DFT results

- CaIrNiP₂ (space group I-4m2, No. 119), (100) facet, 5.9 Å film: r²SCAN nearest-neighbor distance averaged over all atoms 2.387 Å, slab thickness between the outermost nuclei 4.330 Å, shortest interatomic distance d_min 2.236 Å
- trimagnesium dinitride (Mg₃N₂) (space group P6₃/mmc, No. 194), (10-10) facet, 6.0 Å film: HSE nearest-neighbor distance averaged over all atoms 2.026 Å, slab thickness between the outermost nuclei 4.642 Å, shortest interatomic distance d_min 1.917 Å
- AlSiO₃ (space group P-31m, No. 162), (10-10) facet, 4.1 Å film: HSE nearest-neighbor distance averaged over all atoms 1.691 Å, slab thickness between the outermost nuclei 2.747 Å, shortest interatomic distance d_min 1.662 Å
- ThOsSi₃ (space group I4mm, No. 107), (100) facet, 6.3 Å film: r²SCAN nearest-neighbor distance averaged over all atoms 2.500 Å, slab thickness between the outermost nuclei 4.381 Å, shortest interatomic distance d_min 2.285 Å
- ordered Mg₀.₅Zn₀.₅S (space group I-42d, No. 122), (110) facet, 3.9 Å film: r²SCAN nearest-neighbor distance averaged over all atoms 2.264 Å, slab thickness between the outermost nuclei 2.295 Å, shortest interatomic distance d_min 2.208 Å
- CuZnAs (space group F-43m, No. 216), (110) facet, 6.1 Å film: r²SCAN nearest-neighbor distance averaged over all atoms 2.407 Å, slab thickness between the outermost nuclei 4.453 Å, shortest interatomic distance d_min 2.361 Å
- Ti₂FePt (space group P4/mmm, No. 123), (110) facet, 6.0 Å film: r²SCAN nearest-neighbor distance averaged over all atoms 2.536 Å, slab thickness between the outermost nuclei 4.307 Å, shortest interatomic distance d_min 2.404 Å
- hafnium germanate (HfGeO₄) (space group P-42₁m, No. 113), (100) facet, 6.9 Å film: HSE nearest-neighbor distance averaged over all atoms 1.826 Å, slab thickness between the outermost nuclei 6.635 Å, shortest interatomic distance d_min 1.735 Å
- Co₃Si (space group I4/mmm, No. 139), (100) facet, 3.5 Å film: GGA-PBEsol nearest-neighbor distance averaged over all atoms 2.356 Å, slab thickness between the outermost nuclei 1.916 Å, shortest interatomic distance d_min 2.349 Å
- ordered Ba₀.₂₅Sr₀.₇₅S (space group P4/mmm, No. 123), (110) facet, 6.1 Å film: HSE nearest-neighbor distance averaged over all atoms 2.963 Å, slab thickness between the outermost nuclei 3.219 Å, shortest interatomic distance d_min 2.920 Å
- Ti3MoGa2 (space group Cmmm), (100) surface, 8.5 Å film: r²SCAN nearest-neighbor distance averaged over all atoms 2.690 Å, slab thickness between the outermost nuclei 6.499 Å, shortest interatomic distance d_min 2.630 Å
- In2Te3 (space group R-3c), (10-11) surface, 9.2 Å film: r²SCAN nearest-neighbor distance averaged over all atoms 2.867 Å, slab thickness between the outermost nuclei 7.401 Å, shortest interatomic distance d_min 2.842 Å
- Rb₂Te₅ (space group C2/m, No. 12), (110) facet, 13.5 Å film: HSE nearest-neighbor distance averaged over all atoms 3.045 Å, slab thickness between the outermost nuclei 11.53 Å, shortest interatomic distance d_min 2.747 Å
- Fe₄CoPt₂Ni (space group P4mm, No. 99), (110) facet, 9.4 Å film: r²SCAN nearest-neighbor distance averaged over all atoms 2.487 Å, slab thickness between the outermost nuclei 8.025 Å, shortest interatomic distance d_min 2.317 Å
- Zn3SeTe2 (space group Cc), (010) surface, 6.3 Å film: HSE nearest-neighbor distance averaged over all atoms 2.483 Å, slab thickness between the outermost nuclei 4.735 Å, shortest interatomic distance d_min 2.407 Å
- SrMgAu₅ (space group I-4m2, No. 119), (100) facet, 10.7 Å film: r²SCAN nearest-neighbor distance averaged over all atoms 2.825 Å, slab thickness between the outermost nuclei 9.773 Å, shortest interatomic distance d_min 2.677 Å